Fe3AlSi2 (P6/mmm, no. 191) by HISS -> D(E) averaged from about 0.4 eV below to about 0.4 eV above E_F 0.205 states/eV per atom, spin polarisation in the vicinity of the Fermi level -21.76 %, maximum atom-resolved spin moment 2.446 μB
Ni2In3 (P-3m1, no. 164), Re-for-Ni substitution (Re_Ni), 1 in 12 by DFT-PBEsol -> D(E) averaged from about 0.4 eV below to about 0.4 eV above E_F 0.429 states/eV per atom
La6Rh2CoAu (R3, no. 146), Pd-for-Rh substitution (Pd_Rh) (next to 1 Au and 6 La), 1 in 8 by DFT-r2SCAN -> D(E) averaged from about 0.4 eV below to about 0.4 eV above E_F 0.829 states/eV per atom
Cs2TaBr6 (Fm-3m, no. 225) by DFT-PBEsol -> D(E) averaged from about 0.4 eV below to about 0.4 eV above E_F 0.749 states/eV per atom
WMo2VSe8 (P3m1) by rVV10 -> D(E) averaged from about 0.4 eV below to about 0.4 eV above E_F 0.171 states/eV per atom, spin polarisation in the vicinity of the Fermi level -24.88 %, maximum atom-resolved spin moment 0.925 μB
Y4Ni6TlInGe8 (I-42m, no. 121) by r2SCAN+rVV10 -> D(E) averaged from about 0.4 eV below to about 0.4 eV above E_F 0.357 states/eV per atom, mixing energy relative to Y2Ni3TlGe4 and Y2Ni3InGe4 in the P-4m2 structure 0.263 meV per atom
AgCu2Al2 (P4/mbm, no. 127), neutral Al on the Ag site (Al_Ag), 40-atom cell by HISS -> D(E) averaged from about 0.4 eV below to about 0.4 eV above E_F 0.219 states/eV per atom
CuAl7 (Cm, no. 8), In-for-Al substitution (In_Al) (next to 8 Al and 4 Cu), 1 in 42 by DFT-PBEsol -> D(E) averaged from about 0.4 eV below to about 0.4 eV above E_F 0.353 states/eV per atom
NiSn2 (Fm-3m, no. 225) by DFT-PBEsol (remark: doubtful) -> D(E) averaged from about 0.4 eV below to about 0.4 eV above E_F 0.366 states/eV per atom
TiSi2 (titanium disilicide) (P3212, no. 153), Cr-for-Si substitution (Cr_Si), 1 in 18 by SOGGA -> D(E) averaged from about 0.4 eV below to about 0.4 eV above E_F 0.517 states/eV per atom
CoAl4 (I4/mmm) by DFT-HSE06 -> D(E) averaged from about 0.4 eV below to about 0.4 eV above E_F 0.292 states/eV per atom
β-W-type Nb3In, Ga-for-Nb substitution (Ga_Nb), 1 in 24 by r2SCAN+SOC -> D(E) averaged from about 0.4 eV below to about 0.4 eV above E_F 1.017 states/eV per atom
NbWMo2 (P4/mmm, no. 123) by r2SCAN-L -> D(E) averaged from about 0.4 eV below to about 0.4 eV above E_F 0.506 states/eV per atom
tetragonal SrCuO2, Si-for-Cu substitution (Si_Cu), 25% Si by DFT-r2SCAN -> D(E) averaged from about 0.4 eV below to about 0.4 eV above E_F 0.373 states/eV per atom
HfTiMoSi6 (P2, no. 3) by HSEsol -> D(E) averaged from about 0.4 eV below to about 0.4 eV above E_F 0.218 states/eV per atom
Zr2S3 (P-31c, no. 163) by GAM -> D(E) averaged from about 0.4 eV below to about 0.4 eV above E_F 0.463 states/eV per atom
Co9B2Si4 (I-42m), neutral Co vacancy (4-fold site), 30-atom cell by DFT-HSE06 -> D(E) averaged from about 0.4 eV below to about 0.4 eV above E_F 0.196 states/eV per atom, spin polarisation in the vicinity of the Fermi level 5.78 %, total magnetization of the cell 15.21 μB, maximum atom-resolved spin moment 1.469 μB
Zr3Ir (C2, no. 5), Co-for-Ir substitution (Co_Ir), 1 in 8 by DFT-HSE06 -> D(E) averaged from about 0.4 eV below to about 0.4 eV above E_F 0.859 states/eV per atom
L10 FePt (P4/mmm), Sb substituting for Pt, 1 in 16 by DFT-r2SCAN -> D(E) averaged from about 0.4 eV below to about 0.4 eV above E_F 0.565 states/eV per atom, spin polarisation in the vicinity of the Fermi level -54.63 %, total magnetization of the cell 54.81 μB, maximum atom-resolved spin moment 3.243 μB
Ni2AuAgSn4 (C2/m) by DFT-PBEsol -> D(E) averaged from about 0.4 eV below to about 0.4 eV above E_F 0.439 states/eV per atom, Hill shear modulus 39.92 GPa, Young's modulus (Voigt–Reuss–Hill average) 106.4 GPa, Voigt-Reuss-Hill Poisson ratio ν_VRH 0.333, polycrystalline P-wave velocity 4.056 km s⁻¹, aggregate shear-wave velocity V_S 2.032 km s⁻¹
Mn3Fe3Ni (R3m, no. 160), Cu-for-Fe substitution (Cu_Fe) (next to 6 Fe, 5 Mn and 3 Ni), 1 in 12 by DFT-HSE06 (remark: doubtful: the result may owe much to the strain of another method's geometry) -> D(E) averaged from about 0.4 eV below to about 0.4 eV above E_F 0.322 states/eV per atom, spin polarisation in the vicinity of the Fermi level -13.01 %, total magnetization of the cell 72.29 μB, maximum atom-resolved spin moment 3.756 μB
Bi4As3 (R-3m), neutral Bi vacancy (6-fold site), 28-atom cell by DFT-r2SCAN -> D(E) averaged from about 0.4 eV below to about 0.4 eV above E_F 0.485 states/eV per atom
HfCoSi (Pnma, no. 62), Bi-for-Co substitution (Bi_Co), 1 in 8 by DFT-r2SCAN -> D(E) averaged from about 0.4 eV below to about 0.4 eV above E_F 0.550 states/eV per atom
TiNbPdZn (P4mm, no. 99) by DFT-r2SCAN -> D(E) averaged from about 0.4 eV below to about 0.4 eV above E_F 0.741 states/eV per atom